Computed values

crystal & symmetry & case & theory & remark & result & measured \\
\hline
Mo2Ag2NiAl3 & P4mm & - & HSE06 & - & density of states within about 0.2 eV of the Fermi energy 0.348 states/eV per atom; spin polarization around the Fermi energy 11.03 %; c$_{44}$ 65.99 GPa; maximum local spin moment 1.109 μ_B; isotropic Poisson ratio (VRH) 0.278; v$_{L}$ (polycrystal) 5.012 km/s & - \\
MgIn2SeSTe2 & P1 & P1 order with 67% unlike pairs & PBEsol & - & atomic volume 30.6 Å3/atom & - \\
ruthenium cobalt nickel silicide (RuCo$_{2}$Ni$_{2}$Si$_{10}$) & R3m & pressure: 3 GPa & r²SCAN & - & density of states within about 0.4 eV of the Fermi energy 0.247 states/eV per atom & - \\
Nb-W compound NbW$_{7}$ & P4/mmm & +3.6% strain applied along the [110] axis & r2SCAN+SOC & - & density of states within about 0.2 eV of the Fermi energy 0.347 states/eV per atom; strain energy 24.80 meV atom⁻¹; tension-positive uniaxial stress 13.23 GPa & - \\
Ba-Pb compound BaPb$_{2}$ & P-3m1 & - & HSE06 & doubtful: it includes the strain energy of another functional's geometry & enthalpy of formation -0.57 eV/atom & - \\
calcium manganese fluoride (CaMnF$_{6}$) & P312 & - & PBEsol+SOC & - & total magnetic moment per atom 0.37 Bohr magnetons per atom & - \\
BaAgZn2 & R-3m & - & HISS & - & lowest zone-centre optic mode frequency (negative when imaginary) 47.28 cm^-1 & - \\
Sr$_{2}$ZrO$_{2}$Se$_{2}$ & I4/mmm & - & HSE06 & - & atomic volume 20.5 Å3/atom & - \\
ZnMn2CrO6 & R3 & - & SOGGA11 & - & total magnetic moment per atom 0.40 Bohr magnetons per atom & - \\
C4H3BrN2 & P21/c & at 1 GPa & HSE06+D3(BJ) & doubtful & direction-averaged hole mass m$_{h}$ (harmonic mean) 2.694 m_0 & - \\
ordered Mg$_{0.5}$Hg$_{0.5}$S$_{0.25}$Se$_{0.75}$ & P3m1 & - & r²SCAN & - & direction-averaged hole mass m$_{h}$ (harmonic mean) 0.280 m_0; modulus of rigidity (Hill average) 15.43 GPa; modulus of elasticity (Hill average) 42.10 GPa; c$_{11}$ 73.99 GPa; c$_{12}$ 44.38 GPa & - \\
Mn-Fe-Pt-Co compound MnFePtCo & Imm2 & -3.6% strain applied along the [100] axis & HSE12s & doubtful: it relaxed to a cell whose proportions differ from the given one's by over 8% & atomic volume 14.6 Å3/atom & - \\
manganese iridium oxide (MnIrO$_{4}$) & P2$_{1}$ & same cell size and shape as MnCoO$_{4}$ & r2SCAN+D3(BJ) & - & total magnetic moment per atom 0.53 Bohr magnetons per atom & - \\
Ir2Ga2Sn & P-3m1 & - & HSE06 & - & c$_{33}$ 283.6 GPa; c$_{44}$ 36.66 GPa; isotropic Poisson ratio (VRH) 0.365; v$_{L}$ (polycrystal) 4.400 km/s; transverse elastic wave velocity in the polycrystal 2.026 km/s; Θ$_{D}$ (elastic) 263.7 K & - \\
Ru2CoNiAl4 & P4mm & - & PBEsol & - & bulk modulus B$_{0}$ 198 GPa & - \\
ordered Ta$_{1.5}$Nb$_{0.5}$Mo & I4/mmm & I4/mmm site ordering, fraction of unlike pairs = 56% & TM & - & calculated E$_{gap}$ 0.00 eV & - \\
Fe-Ga-Al compound FeGaAl & I4mm & - & r²SCAN & - & enthalpy of formation -0.11 eV/atom & - \\
Co$_4$CuMnSn$_2$ & P4/mmm & +0.75% isotropic strain within the (001) plane & PET-OMat-S (machine-learned potential) & - & atomic volume 13.4 Å3/atom & - \\
D019 Fe$_{3}$Ga & P6$_{3}$/mmc & spin-parallel state & LDA (VWN) & - & calculated E$_{gap}$ 0.00 eV & - \\
zirconium chromium antimonide (Zr$_{6}$CrSb$_{2}$) & P-62m & -1.5% strain applied along the [1-100] axis & LDA & - & density of states within about 0.2 eV of the Fermi energy 0.912 states/eV per atom & - \\
ordered In$_{0.2}$Ga$_{0.8}$P$_{0.8}$Sb$_{0.2}$ & Imm2 & - & PBEsol & - & enthalpy of formation -0.26 eV/atom & - \\
Mn3Sn & Pm-3n & - & HSE06 & not the ground state & enthalpy of formation 0.03 eV/atom & - \\
Au-Sn-Bi compound Au$_{5}$Sn$_{4}$Bi & P3m1 & - & BEEF-vdW & - & atomic volume 26.2 Å3/atom & - \\
SbF$_{3}$ & Ama2 & - & r2SCAN+D3(BJ) & - & strong-absorption onset (α = 10 μm⁻¹) 5.403 eV; R at 589 nm 7.623 %; real refractive index (589 nm) 1.763; Im(ñ) at 589 nm 0.000; real refractive index (193 nm) 1.502; Im(ñ) at 193 nm 1.207 & refractive index = 1.62 (at 589 nm, middle principal value) \\
Ti-Co-Cu compound Ti$_{3}$Co$_{2}$Cu$_{3}$ & P-62m & - & rSCAN & - & density of states within about 0.2 eV of the Fermi energy 0.573 states/eV per atom & - \\
molybdenum chromium nickel nitride (Mo$_{2}$CrNiN) & P4/mmm & - & PBEsol & - & lowest zone-centre optic mode frequency (negative when imaginary) -113.2 cm^-1 & - \\
BaSrZn2 & R3m & - & MACE-MPA-0 (machine-learned potential) & - & lowest zone-centre optic mode frequency (negative when imaginary) 62.72 cm^-1 & - \\
Mg-Ta-Ru-Cu compound MgTaRuCu & P4$_{2}$22 & - & r²SCAN & - & crystallographic density D$_{x}$ 10.09 g/cm3; mean nearest-neighbor separation 2.640 Å; a-axis length 6.196 Å; cell length c 6.345 Å & - \\
WMo$_{2}$S$_{2}$Se$_{2}$Te$_{2}$ & P3m1 & (0001) in-plane biaxial strain of -2% & r2SCAN+D3(BJ) & - & atomic volume 21.0 Å3/atom & - \\
TlHgNO$_{3}$Cl$_{2}$ & P6$_{3}$/mmc & - & PBEsol & - & calculated E$_{g}$ (direct) 3.018 eV & - \\
UGeTe & I4/mmm & - & LDA & - & total magnetic moment per atom 0.53 Bohr magnetons per atom & - \\
ScGa3Al3N7 & Cm & -4.5% uniaxial strain along [010], other dimensions held & HSE06 & - & calculated E$_{gap}$ 3.96 eV & - \\